Q: What does DFT-r2SCAN give for the In2Ga3As5 (010) surface (Cm, No. 8) (film thickness 6.2 Å)?
A: The mean distance to the closest neighbouring atom is 2.483 angstrom, the slab thickness between the outermost nuclei is 4.777 angstrom and the closest atom–atom distance is 2.421 angstrom.

Q: What does DFT-PBE give for Zr at the In position (Zr_In) in InGaO3 (R32, No. 155) (1 out of 8)?
A: The substitution energy is -4.20 eV.

Q: What does PET-MAD-S 1.6+D3(BJ) (machine-learned potential) give for the (110) surface of LaSO (Cmce) (10.9 Å film)?
A: The specific surface energy is 1.16 J/m^2.

Q: What does DFT (LDA) give for a sheet of TlGaSeTe (P-3m1) (2 layers)?
A: The DOS near EF (about ±0.2 eV) is 0.124 states/eV per atom.

Q: What does DFT (LDA) give for a neutral O vacancy defect (Vac_O) (site 4 of 4) in Ta3NbN4O4 (Cm, No. 8) (36-atom simulation cell)?
A: The calculated widest band gap in the vicinity of the Fermi level is 1.456 eV and the calculated E_gap (HOMO-LUMO) is 0.111 eV.

Task: estimate the SevenNet-0 (machine-learned potential) result for the MnFe (110) surface (P4/mmm, No. 123) (film thickness 3.4 Å).
Answer: specific surface energy 1.99 J/m^2

Q: What does DFT (LDA) give for CdCl2 (cadmium chloride) (R-3m, No. 166) (remark: doubtful)?
A: The hole effective mass (harmonic mean over directions) is 1.238 mₑ.

Task: estimate the DFT-PBEsol result for a (010) film of CoB (about 11 Å thick, with C for the outermost B).
Answer: total magnetic moment per atom 0.03 Bohr magnetons per atom

Q: What does DFT-PBEsol give for the TiPtGe2 (100) surface (Pmn21, No. 31) (film thickness 5.5 Å)?
A: The work function φ is 4.53 eV.

Q: What does PBE+D3(BJ) give for a 2D sheet of Ta2SSe3 (Pm, No. 6) (1-layer)?
A: The cleavage energy Ecl is 0.56 J/m^2.

Task: estimate the SCAN result for Al substituting for Ge in a sheet of SnGeS4 (25% Al) (remark: doubtful).
Answer: cell spin magnetic moment 0.302 Bohr magnetons and largest on-site spin moment 0.015 Bohr magnetons

Q: What does PET-OMAD-S (machine-learned potential) give for a neutral Pt vacancy (site 1 of 4) in Pt4SiGe3 (Pm) (32-atom cell, from the pure elements)?
A: The formation energy E_f is 1.35 eV.